| crystal | symmetry | theory | result |
|---|---|---|---|
| HfWCr | Imma | r2SCAN | states at the Fermi level 0.40 per eV per atom |
| Au3InSb2 | I4/mmm | r2SCAN | states at the Fermi level per eV per atom of its element (Au 5d) 0.097; states at the Fermi level per eV per atom of its element (In 5s) 0.17; states at the Fermi level per eV per atom of its element (In 5p) 0.37; states at the Fermi level per eV per atom of its element (Sb 5s) 0.036; states at the Fermi level per eV per atom of its element (Sb 5p) 0.56 |
| MgAg2Sn | P4/mmm | r2SCAN | elastic constant (C11) 109 GPa; elastic constant (C12) 54.5 GPa; elastic constant (C13) 61.3 GPa; elastic constant (C33) 102 GPa; elastic constant (C44) 21.8 GPa; elastic constant (C66) 26.0 GPa |
| NdCrB4 | Pbam | r2SCAN | energy of formation -0.6 eV/atom |